Computed values

When Ti5In (Cmmm, orthorhombic) is calculated with PET-MAD-S 1.6 (machine-learned potential), the G_H is 50.20 GPa, the isotropic Young's modulus in the Voigt–Reuss–Hill (VRH) scheme is 128.8 GPa, the Poisson's ratio (Voigt–Reuss–Hill average) is 0.283, the longitudinal sound speed in the polycrystalline material is 5.497 km/s, the polycrystalline transverse sound velocity is 3.025 km/s and the Θ_D (elastic) is 384.0 K.